Simulation summary

With r2SCAN+rVV10, we obtain for Co2MnPb [Fm-3m] a net magnetic moment of 1.36 μB per atom.

Calculations on the (001) facet of MnPRh [Pnma] (7.0 Å film) with DFT-r2SCAN yield a net magnetic moment of 1.29 μB per atom.

With DFT-r2SCAN, we obtain for C2Cr2MnReSc4Si4 [P1] (remark: doubtful) a net magnetic moment of 0.02 μB per atom.

Calculations on the (110) facet of GeO4V [I41md] (4.4 Å film) with DFT-r2SCAN yield a net magnetic moment of 0.17 μB per atom.

Calculations on CoNiCu [P4mm] with SCAN+rVV10 yield a net magnetic moment of 0.80 μB per atom.

Calculations on Cl2H4MnS2 [C2/m] with r2SCAN+D3(BJ) yield a net magnetic moment of 0.56 μB per atom.

With DFT-PBEsol, we obtain for the (110) facet of Cu2GaMn [Fm-3m] (8.3 Å film) a net magnetic moment of 0.97 μB per atom.

With r2SCAN+D3(BJ), we obtain for Cu3O4Sn [I4mm] a net magnetic moment of 0.14 μB per atom.

Calculations on Al5Cr4 [I4/mmm] with DFT (LDA) yield a net magnetic moment of 0.17 μB per atom.

With DFT-PBEsol, we obtain for a (100) film of YMnFeGe2 (about 8 Å thick, with Cr for the outermost Mn) a net magnetic moment of 0.72 μB per atom.

Calculations on the (0001) facet of β-uranium sesquinitride (17.0 Å film) with rVV10 yield a net magnetic moment of 0.60 μB per atom.

With DFT-r2SCAN, we obtain for the (100) facet of CrFe2Rh [I4/mmm] (7.2 Å film) (remark: doubtful) a net magnetic moment of 1.82 μB per atom.

With DFT-PBEsol, we obtain for Dy3In5Pd [P-62m] a net magnetic moment of 1.58 μB per atom.

With DFT-PBEsol, we obtain for the (0001) surface of D019 Co3Pt [P63/mmc] (4.1 Å film) a net magnetic moment of 1.44 μB per atom.

With DFT (LDA), we obtain for the (11-20) surface of Ru2CoCu [P-6m2] (5.2 Å film) a net magnetic moment of 0.52 μB per atom.

With DFT (LDA), we obtain for CrN5Ti4 [I4/mmm] (remark: not the ground state) a net magnetic moment of 0.00 μB per atom.

Calculations on the (010) facet of barium nickel fluoride [Cmc21] (7.2 Å film) with DFT-r2SCAN yield a net magnetic moment of 0.33 μB per atom.

With BLYP, we obtain for Al5GaMn2 [Cmmm] a net magnetic moment of 0.45 μB per atom.

With DFT-PBEsol, we obtain for the (010) surface of CuMnBiSe3 [P21/m] (3.9 Å film) (remark: not the ground state) a net magnetic moment of 0.83 μB per atom.

With DFT-PBEsol, we obtain for the (100) facet of Co3Ni [Pmmn] (7.9 Å film) a net magnetic moment of 1.44 μB per atom.

Calculations on the (100) facet of ClNiO3Sr2 [P4/nmm] (3.8 Å film) with DFT-r2SCAN yield a net magnetic moment of 0.15 μB per atom.

With DFT-r2SCAN, we obtain for the (010) facet of double perovskite Ca2CoO6Te (11.2 Å film) a net magnetic moment of 0.40 μB per atom.

Calculations on the (110) surface of FeCo2Pt5Ni2 [P4/mmm] (7.6 Å film) with DFT-r2SCAN yield a net magnetic moment of 1.14 μB per atom.

With DFT-PBEsol, we obtain for the (100) facet of CuGdOSe [P4/nmm] (3.9 Å film) a net magnetic moment of 1.75 μB per atom.

Calculations on CdI2-type cobalt(II) bromide with HSE12 yield a net magnetic moment of 1.00 μB per atom.

With r2SCAN+SOC, we obtain for the (0001) surface of SmOF [R-3m] (12.8 Å film) a net magnetic moment of 1.66 μB per atom.

Calculations on a thin film exposing the (110) face of Au2Nb3 (about 10 Å thick, with Ti for the outermost Nb) with DFT-r2SCAN yield a net magnetic moment of 0.46 μB per atom.

Calculations on Cs4RuO4 [I4/m] with DFT-r2SCAN (remark: not the ground state) yield a net magnetic moment of 0.22 μB per atom.

With DFT-PBEsol, we obtain for the (100) facet of SnTiZr [I4/mmm] (5.9 Å film) (remark: doubtful) a net magnetic moment of 0.43 μB per atom.

With WC, we obtain for Fe3As [Pm-3m] a net magnetic moment of 1.56 μB per atom.

With DFT-r2SCAN, we obtain for the (101) facet of Co5Si [P4/mmm] (9.9 Å film) a net magnetic moment of 1.33 μB per atom.

Calculations on the (100) facet of As2NiSrTi [I-4m2] (5.9 Å film) with DFT-r2SCAN yield a net magnetic moment of 0.22 μB per atom.